Simulation summary

| compound | system | functional | remark | result |
|---|---|---|---|---|
| α-quartz SiO2(0001) with 9.7 geminal silanols per nm² | band of the Si-O stretch of OH bonded to Si (the higher in wavenumber of 2 such; one mode per cell), cell area 1.4 nm² | r²SCAN+rVV10 | not checked against measurements | IR intensity per cell from the dynamic dipole normal to the surface 200 km/mol |
| clean (2 × 1) Si(001) surface | band of the wag of AsH2 bonded to Si (one mode per cell) at the reacting site after the step AsH3(g) → AsH2* + H* (at the two atoms of one dimer (bare Si and bare Ge)), cell area 2.4 nm² | DFT-PBEsol | not checked against measurements; the product may have lower forms; rough, from few k-points | IIR per cell (in-plane, x + y) 71 km/mol |
| NH2/NH-terminated β-Si3N4(0001) (6.0 NH2 nm⁻², 6.0 NH nm⁻²) | band of the N-H stretch of hydrogen-bonded NH2 bonded to Si (one mode per cell) at the reacting site after the step N-H* + Hf(NEtMe)4 → N-Hf(NEtMe)3* + HNEtMe, cell area 1.5 nm² | r²SCAN+rVV10 | not checked against measurements; the product may have lower forms | IR intensity per cell from the dynamic dipole normal to the surface 75 km/mol |
| otherwise H-terminated Ge(110) | band of the Si-H stretch of SiH bonded to Ge (mixed with the Ge-H stretch of GeH bonded to three Ge; one mode per cell) at the reacting site after the step SiH3* → SiH* + H2(g) (at two bonded surface atoms (Ge-SiH3 and Ge-H)), cell area 1.4 nm² | DFT-PBEsol | not checked against measurements; the product may have lower forms | IR intensity per cell from the dynamic dipole normal to the surface 3.3 km/mol |
| hydroxylated m-HfO2(-111) with 2.3 terminal and 2.3 bridging OH groups per nm² | band of the bend of OH bonded to two Hf (the highest in wavenumber of 5 such; one mode per cell) at the reacting site after the step O-H* + HfCl4 → O-HfCl3* + HCl, cell area 1.3 nm² | r²SCAN+rVV10 | not checked against measurements; the product may have lower forms | IR intensity per cell from the dynamic dipole normal to the surface 0.9 km/mol |
| hydroxylated α-Al2O3(0001) surface with 15.3 bridging OH groups per nm² | band of the skeletal bend at Al bonded to six O (mixed with the antisymmetric Al-O stretch of O bonded to two Al and Hf; skeletal bend at Hf bonded to six O; one mode per cell) at the reacting site after the step O-H* + Hf(OMe)4 → O-Hf(OMe)3* + MeOH, cell area 1.4 nm² | r²SCAN+rVV10 | not checked against measurements; the product may have lower forms; less sure, as it couples to atoms that were held | IR intensity per cell from the dynamic dipole normal to the surface 50 km/mol |